* MgZnBe2Se4 in I-4: SG4 bulk modulus K 67 GPa
* Sr6SnSiO2 in Fm-3m, cubic: MACE-MPA-0 (machine-learned potential) bulk modulus K 46 GPa
* SrCa2Cu in P4mm, tetragonal: PET-OMat-S (machine-learned potential) bulk modulus K 20 GPa
* NaAgPtBr6 in P312: SevenNet-0 (machine-learned potential) bulk modulus K 17 GPa
* BaSrSn in F-43m, cubic: GGA-PBEsol bulk modulus K 24 GPa
* ScTaN2O in Ima2, orthorhombic: GGA-PBEsol bulk modulus K 232 GPa
* Ni3InSn2 in R32: GGA-PBEsol bulk modulus K 123 GPa
* LaAgN in P4/nmm, tetragonal: HISS bulk modulus K 92 GPa
* Ti2HgI2Br2 in C2/m, monoclinic: BEEF-vdW (remark: doubtful: it relaxed to a cell whose proportions differ from the given one's by over 8%) bulk modulus K 10 GPa
* Mg2SnGeO6 in R3, rhombohedral: MACE-MPA-0 (machine-learned potential) bulk modulus K 150 GPa
* Zr2Zn2AlIn3 in Fmmm, orthorhombic: PET-OMat-S (machine-learned potential) bulk modulus K 87 GPa
* La2PdSi in Amm2, orthorhombic: GGA-PBEsol bulk modulus K 64 GPa
* PdAgNiSn2 in P3m1, trigonal: HSE bulk modulus K 111 GPa
* Nb6IrPt in Pm-3, cubic: PET-OMAD-S (machine-learned potential) bulk modulus K 202 GPa
* TaMn in Pm-3m, cubic: r²SCAN bulk modulus K 253 GPa
* SnSi5C6 in P3m1, trigonal: GFN1-xTB (tight binding) bulk modulus K 201 GPa
* CaAg2GeS4 in I222, orthorhombic: LDA bulk modulus K 59 GPa
* Hf2MoPd in P4/mmm, tetragonal: HISS bulk modulus K 161 GPa
* YCuAg3Zn2 in Fmm2, orthorhombic: GGA-PBEsol bulk modulus K 105 GPa
* Ca2CdSnN in P4/mmm, tetragonal: GGA-PBEsol bulk modulus K 63 GPa
* BaPdNiGa in R3m, rhombohedral: GGA-PBEsol bulk modulus K 61 GPa
* TaW2Ti in C2/m, monoclinic: SevenNet-l3i5 (machine-learned potential) bulk modulus K 217 GPa
* Ge3C in R3m: LDA bulk modulus K 98 GPa
* Mg2LaNbO6 in R3, rhombohedral: SevenNet-0 (machine-learned potential) bulk modulus K 112 GPa
* CuAgCdSnS4 in I-4: vdW-DF-cx bulk modulus K 69 GPa
* KNa2Au3Sb2 in R-3m, rhombohedral: PET-OMAD-S (machine-learned potential) bulk modulus K 30 GPa
* zinc-blende SiGe in F-43m: AFQMC bulk modulus K 93 GPa
* TaZnBi in I4/mmm, tetragonal: GGA-PBEsol bulk modulus K 89 GPa
* Ag2HgGeS2Te2 in C2, monoclinic: LDA bulk modulus K 51 GPa
* FeIn3 in P42/mnm: GGA-PBEsol bulk modulus K 88 GPa
* BaAgO2 in Cmmm, orthorhombic: MACE-MPA-0 (machine-learned potential) bulk modulus K 65 GPa
* ZrRuGa in Imma: GGA-PBEsol bulk modulus K 180 GPa